When Cu4CdSrO6 (Pmm2) (+2.4% biaxial strain in the (001) plane) is calculated with r2SCAN meta-GGA, the cell volume per atom is 12.8 A^3/atom.
We ran SOGGA on TaRu2RhAl2 (P4mm) and found that its cell volume per atom is 14.0 A^3/atom.
When Sn2AlLiO6 (R3) is calculated with r2SCAN meta-GGA, the cell volume per atom is 10.6 A^3/atom.
When IrTi6Sb (Pm-3) is calculated with optB88-vdW, the cell volume per atom is 16.7 A^3/atom.
When cubic perovskite caesium magnesium chloride is calculated with DFT (PBEsol), the cell volume per atom is 25.4 A^3/atom.
We ran r2SCAN meta-GGA on AlZn3 (I4/mmm) and found that its cell volume per atom is 14.9 A^3/atom.
We ran DFT (PBEsol) on Cs2Li4AsSb (Pmm2) and found that its cell volume per atom is 28.4 A^3/atom.
When HgBeSi2P4 (I-4) is calculated with HSE06 hybrid DFT, the cell volume per atom is 18.7 A^3/atom.